* ZrPtIn (F-43m), (110) surface, 9.0 Å film: hybrid DFT (HSE06) (remark: doubtful: it includes the strain energy of another functional's geometry) surface energy 1.43 J/m2
* trigonal HfZrTaS6 (hafnium zirconium tantalum sulfide) (P3m1, #156), Cr_Ta center, substitution level 1/4: r2SCAN+rVV10 density of states within about 0.4 eV of the Fermi level 0.224 states/eV per atom, spin polarisation near the Fermi level 9.24 %, largest spin moment on one atom 2.933 μB
* MgRhSi2 (Cmcm), (010) surface, 4.5 Å film: v2-sregTM work function 4.34 eV
* tetragonal Fe2NiAs (iron nickel arsenide) (I4/mmm, #139), (100) facet, film thickness 3.5 Å: DFT (LDA) (remark: doubtful: it includes the strain energy of another functional's geometry) surface energy 2.04 J/m2
* tetragonal Mg2Pd9Au intermetallic (P4/mmm, #123), Ni_Au center, substitution level 1/4: DFT-PBEsol density of states within about 0.4 eV of the Fermi level 0.939 states/eV per atom, spin polarisation near the Fermi level -3.66 %, largest spin moment on one atom 0.380 μB
* rhombohedral NaBi2TaO6 (sodium bismuth tantalum oxide) (R3, #146), v_Ta^{0} center, 40-site supercell: r2SCAN+rVV10 calculated widest gap near the Fermi level 2.116 eV, calculated gap between filled and empty levels 0.000 eV
* monoclinic SrCa2Cu9 intermetallic (C2/m, #12), Ag_Cu center (site 2 of 3), substitution level 1/27: DFT (r2SCAN) density of states within about 0.4 eV of the Fermi level 0.413 states/eV per atom
* hexagonal Mg3Rh2PdIn3 intermetallic (P-62m, #189): hybrid DFT (HSE06) density of states within about 0.4 eV of the Fermi level 0.352 states/eV per atom
* ZrSi2 (P21/m): hybrid DFT (HSE06) calculated band gap 0.00 eV; vs lab value: ZrSi2 (Cmcm): band gap = 0 eV (metallic, no gap)
* monoclinic AsSBr (P2_1/m, #11): HSE06+D3 calculated band gap 1.92 eV; vs lab value: AsSBr (phase not stated): band gap = 2.5 eV (thermal gap from conductivity, conductivity versus temperature)
* tetragonal Hf5CuZn4 intermetallic (P4/mmm, #123), v_Hf^{0} center (site 1 of 3), 40-site supercell: r2SCAN+SOC density of states within about 0.4 eV of the Fermi level 0.762 states/eV per atom
* WTi2SiC4 (P3m1), Mo substituting for W, 1 in 4: hybrid DFT (HSE06) density of states within about 0.4 eV of the Fermi level 0.251 states/eV per atom
* hexagonal Ru2CoNi intermetallic (P-6m2, #187): DFT-PBEsol longitudinal speed of sound in a polycrystal 6.441 km/s, transverse speed of sound in a polycrystal 3.414 km/s, elastic Debye temperature 496.8 K
* Cs3Au2Br (P4/mmm): MS1 calculated smallest direct gap 2.612 eV
* Mg3HfZr2Ni3 (Amm2): SevenNet-0 (machine-learned potential) (remark: doubtful: it relaxed to a cell whose proportions differ from the given one's by over 8%) bulk modulus 98 GPa
* tetragonal Ti2VSi2 (titanium vanadium silicide) (P4/mbm, #127), (100) facet, film thickness 9.6 Å: DFT (LDA) density of states within about 0.2 eV of the Fermi level 1.065 states/eV per atom, spin polarisation near the Fermi level -0.57 %, largest spin moment on one atom 0.245 μB